Computed values

Calculations on an O atom (bonded to 1 In and 2 Ga; to 2 In and 2 Ga without the defect; 2.40 Å from the defect) at an O vacancy holding two H (charge +2; as one H on metal and a hydroxyl; the missing O was bonded to 1 In and 2 Ga; nearest metals Ga at 1.9 Å, Ga at 2.1 Å, In at 2.3 Å, Zn at 2.9 Å and Zn at 3.1 Å) in amorphous InGaZnO4 with LAK on r2SCAN geometries (remark: such values missed their lab check; a learned potential made the glass; includes a lasting rearrangement of the glass) yield a ¹⁷O C_Q of 4.05 MHz.